Computed values

[G₀W₀@r2SCAN + r2SCAN+rVV10 relaxation energies] zinc-blende InP in F-43m, interstitial As (remark: a lower state may be missing; the guest may have taken a host atom's site; not converged with the cell's size; not checked against measurements): trap level Et − Ev (+1/0) = 0.87 eV
[DFT-HSE06] 3R-MoS2, molybdenum-site hafnium (Hf(Mo)) (remark: spin-orbit coupling matters here, and is left out; less sure for a partly filled d or f shell): trap level Et − Ev (-1/-2) = 0.55 eV, trap depth Ec − Et (-1/-2) = 0.79 eV
[DFT-r2SCAN] monoclinic HfO2 in No. 14, oxygen-site tellurium (Te(O)), 4-coordinate O site, mean O–Hf bond length 2.20 Å, spin-only moments 0 μB (charge +4) and 1 μB (charge +3) (remark: it has rearranged away from the named sites; one charge is never the lowest (negative U); an unsure charge correction; this method missed its lab check): trap level Et − Ev (+4/+3) = 2.08 eV, trap depth Ec − Et (+4/+3) = 2.50 eV
[DFT-HSE06] nitrogen substituting for oxygen in amorphous InGaZnO4 with a low density of 4.75 g/cm³, on a threefold-coordinated O site with Ga (1.86, 1.89 Å) and In (2.23 Å) neighbors in the pristine host (remark: a learned potential made the glass; not checked against measurements, and a related check on crystals missed; one site in one model; includes a lasting rearrangement of the glass): trap level Et − Ev (+1/-1) = 1.75 eV
[DD-RSH-CAM] beta-Si3N4, manganese interstitial (Mn(i)) (remark: a lower state may be missing; less sure for a partly filled d or f shell; the carriers may be the host's own; a charge may not be stable; this method missed its lab check): trap level Et − Ev (-2/-3) = 6.03 eV, trap depth Ec − Et (-2/-3) = 0.85 eV
[DFT-HSE06] ZrO2 in No. 137, zirconium-site vanadium (remark: less sure for a partly filled d or f shell; the host's gap may be too narrow; this method missed its lab check): trap level Et − Ev (-1/-2) = 4.83 eV, trap depth Ec − Et (-1/-2) = 0.91 eV
[DD-RSH-CAM] Si, iron interstitial (Fe(i)) (remark: a lower state may be missing; a less sure level; not converged with the cell's size; less sure for a partly filled d or f shell; a charge may not be stable; this method missed its lab check): trap level Et − Ev (+2/+1) = 0.22 eV, trap depth Ec − Et (+2/+1) = 0.87 eV
[rev-vdW-DF2] In on Mo's site in free-standing monolayer 2H-MoSe2 (remark: such values missed their lab check): trap level Et − Ev (+1/0) = -0.07 eV, trap depth Ec − Et (+1/0) = 1.57 eV, (+1/0) transition level referenced to vacuum = -5.61 eV, trap level Et − Ev (0/-1) = 0.89 eV, trap depth Ec − Et (0/-1) = 0.61 eV, (0/-1) transition level referenced to vacuum = -4.65 eV
[DFT-HSE06] hexagonal La2O3 in No. 164, lanthanum-site scandium (Sc(La)), energetically preferred configuration in each charge state (remark: not checked against measurements): trap level Et − Ev (+1/0) = 0.57 eV, linear pressure coefficient of ε(+1/0) − E_VBM = -15 meV/GPa, pressure coefficient of EC − ε(+1/0) = 21 meV/GPa
[r2SCAN with HSE06 band edges] wurtzite GaN in P63mc, interstitial B (remark: a lower state may be missing; a charge may not be stable; the host's gap may be too narrow): trap level Et − Ev (+1/0) = 2.87 eV, trap depth Ec − Et (+1/0) = 0.35 eV, trap level Et − Ev (0/-1) = 3.13 eV, trap depth Ec − Et (0/-1) = 0.09 eV
[r2SCAN+rVV10 with HSE06 band edges] AlSb in F-43m, interstitial Ni (remark: a lower state may be missing; spin-orbit coupling matters here, and is left out; less sure for a partly filled d or f shell; a charge may not be stable): trap level Et − Ev (0/-2) = 1.56 eV, trap depth Ec − Et (0/-2) = 0.19 eV
[DFT-HSE06] 4H-SiC in No. 186, iron interstitial (Fe(i)), energetically preferred configuration in each charge state (remark: not checked against measurements): trap level Et − Ev (+2/+1) = 0.93 eV, linear pressure coefficient of ε(+2/+1) − E_VBM = 27 meV/GPa, pressure coefficient of EC − ε(+2/+1) = -24 meV/GPa